compound, space group, case, experiment, method, remark, result
La10Ag8ZnCu, I4/mmm, -, -, HISS, -, "near-Fermi-level density of states (DOS, window half-width ≈ 0.4 eV) 0.729 states/eV per atom"
cubic TiS2, Fd-3m, +3.38% shear strain between [001] and [110], -, GFN1-xTB (tight binding), -, strain energy per atom 1.685 meV/atom; shearing stress 0.853 GPa
Y2Co2CIn2, C2/m, at 10 GPa, -, PET-OMat-S (machine-learned potential), -, cell volume per atom 17.2 Å3/atom
H4CrO2Cl2, C2/m, ++− spin pattern, -, HSE06 hybrid DFT, -, maximum spin magnetic moment on a single atom 3.697 μ_B; relative energy (ferromagnetic start = 0) -7.119 meV per Cr atom
C10H8BrN3O2, P21/m, (001) in-plane biaxial strain of -1%, -, WC, -, calculated minimum direct band gap 2.364 eV
tin cadmium bromide (Sn2CdBr6), P-31m, -, -, HSE06 hybrid DFT, -, calculated minimum direct band gap 2.999 eV
Ni4AgSe8, F-43m, +1.6% uniaxial strain along [111], -, DFT-LDA, -, "near-Fermi-level density of states (DOS, window half-width ≈ 0.4 eV) 0.623 states/eV per atom"
Ga2Al4N3As3, P3m1, -, -, DFT-LDA, -, "near-Fermi-level density of states (DOS, window half-width ≈ 0.4 eV) 0.109 states/eV per atom"
thallium potassium indium oxide (TlKIn2O2), Cm, -, -, r2SCAN meta-GGA, -, "near-Fermi-level density of states (DOS, window half-width ≈ 0.2 eV) 0.090 states/eV per atom"
Ti2GeSiO8, I-4, -, -, r2SCAN meta-GGA, doubtful, CBM effective mass 3.65 mₑ
Bi2Te3, P-3m1, -1% biaxial strain in the (0001) plane, "unstrained Bi2Te3 (tetradymite, R-3m): electron mass 0.58 m_e (density-of-states)", mBEEF, -, CBM effective mass 0.13 mₑ
Na5CuN2, I4/mmm, -, -, MACE-MPA-0 (machine-learned potential), -, cell volume per atom 23.5 Å3/atom
Ni4GeSi, P4/mmm, -, -, r2SCAN meta-GGA, -, E_form -0.28 eV/atom
CsO2Cl, Cmcm, -, -, HSE06+BSE, -, binding energy of the first direct exciton 3.329 eV
PbGe2Si3N8, Pm, -, -, r2SCAN meta-GGA, -, crystal density 5.373 g/cc; mean nearest-neighbour distance 1.782 angstrom; lattice constant a 7.846 angstrom; lattice parameter b 3.051 angstrom; cell length c 8.023 angstrom; conventional-cell β 118.0 deg
magnesium silver platinum silicide (MgAgPt3Si), R3m, -, -, r2SCAN meta-GGA, -, crystal density 12.87 g/cc; mean nearest-neighbour distance 2.530 angstrom; lattice constant a 5.456 angstrom; cell length c 11.19 angstrom; avg. NN distance at the Ag site (16 neighbors) 3.066 angstrom